Simulation summary

r2SCAN run on Li2TiF6 (space group P-31m) finished: density = 3.227 g/cm^3, average distance from each atom to its closest neighbor = 1.908 Å, a = 4.856 Å, unit cell dimension c = 4.429 Å, average Ti-site bond length (6 nearest neighbors) = 1.879 Å; vs experiment: a = 4.88, c = 4.55 Å (Li2ZrF6 type, high-pressure phase)